DFT results

B$_{10}$In$_2$Nb$_2$Ti$_5$ [P3m1, trigonal] / DFT-PBE / rigidity modulus 158 GPa / Young's modulus of elasticity 373 GPa
KP [P212121] / DFT-r2SCAN / rigidity modulus 11 GPa / Young's modulus of elasticity 28 GPa
CdK$_2$Sb$_2$Sr [Pmc2$_1$, orthorhombic] / r²SCAN+rVV10 / rigidity modulus 16.2 GPa / Young's modulus of elasticity 40.7 GPa
C$_3$FTl [R$\bar{3}$m, rhombohedral] / r²SCAN+rVV10 / rigidity modulus 40 GPa / Young's modulus of elasticity 99 GPa
Cr$_2$O$_6$Si [P4$_2$/mnm, tetragonal] / DFT-PBE / rigidity modulus 135 GPa / Young's modulus of elasticity 343 GPa
Ge$_2$LiSc$_2$ [P4/mbm, tetragonal] / DFT-r2SCAN / rigidity modulus 55 GPa / Young's modulus of elasticity 134 GPa
B$_2$C$_2$Sc [Pbam, orthorhombic] / DFT-r2SCAN / rigidity modulus 160 GPa / Young's modulus of elasticity 379 GPa
BiKMg [P4/nmm, tetragonal] / r²SCAN+rVV10 / rigidity modulus 15 GPa / Young's modulus of elasticity 37 GPa
F$_4$KLa [I4$_1$/amd, tetragonal] / r²SCAN+rVV10 / rigidity modulus 27 GPa / Young's modulus of elasticity 71 GPa
AcCe$_3$F$_8$Te$_2$ [P3m1, trigonal] / r²SCAN+U / rigidity modulus 40 GPa / Young's modulus of elasticity 104 GPa
PrFe2SiC [Cmcm] / DFT-PBE / rigidity modulus 52 GPa / Young's modulus of elasticity 139 GPa
HP-B$_3$KO$_5$ / r²SCAN+rVV10 / rigidity modulus 56 GPa / Young's modulus of elasticity 133 GPa